DFT results

compound & symmetry & functional & result \\
\hline
Rh3Ta2Zn & P-3m1 & r2SCAN & interband part of Im ε(ω) at a photon energy of 3 eV 18; interband part of Im ε(ω) at a photon energy of 5 eV 13 \\
BaPd & P63/mmc & r2SCAN & product of resistivity and electron mean free path along the least favourable axis 85.8 ×10⁻¹⁶ Ω m² \\
TaVCSe2 & P3m1 & r2SCAN+rVV10 & E_form -0.8 eV per atom \\
As2CrNaO7 & C2 & r2SCAN+U & mean atomic volume 12 Å³ per atom \\